{"formula": "low-cristobalite SiO2(101) carrying 4.9 single silanol (≡Si–OH) sites per nm²", "case": "etch step (*NH)SiF2(CH3) + HF(g) + NH3(g) → *NH2 + NH3(g) + SiF3(CH3)(g) (HF breaking the last Si-N back bond, with NH3 as the proton's relay), 1.63 nm² slab model", "xc": "transition-state theory on RPBE//r²SCAN+rVV10", "remark": "r2SCAN+rVV10 missed its lab check on barriers; a lower path may exist; a proton is already shared or passed in the adsorbed state", "log10 of the rate constant of crossing the barrier in s⁻¹ (from the adsorbed state, 25 °C)": 6.0, "log10 of the rate constant of crossing the barrier in s⁻¹ (from the adsorbed state, 250 °C)": 9.2, "log10 of the rate constant of crossing the barrier in s⁻¹ (from the adsorbed state, 600 °C)": 11.0}